Computed values

## Co<sub>7</sub>PdSi<sub>2</sub>Ge<sub>2</sub> (Pm), neutral Ge vacancy (site 2 of 2), supercell size: 24 atoms, reference: pure elements
LDA results
remark: doubtful: it includes the strain energy of another functional's geometry
formation energy: 3.5 eV